Calculated properties

Compound; Space group; Method; Atomic volume [Å³/atom]
CaCdI4; P2/m; PBE+D3(BJ); 37.3